Calculated properties

Task: estimate the DD-PBE0 on HSE06 geometries result for Mo_Si in Si-I (charge state -1, S = 1/2, approximately D2d symmetry).
Answer: net spin on all the Mo atoms 0.94 electrons and net spin on all the Si atoms 0.06 electrons